DFT results

Ba3SrSb4O14 [Amm2]
functional: PBEsol
remark: doubtful: the cell and its end members may not have kept one structure
formation energy referenced to the Cmcm phases of Sr2Sb2O7 and Ba2Sb2O7: 2.194 meV per atom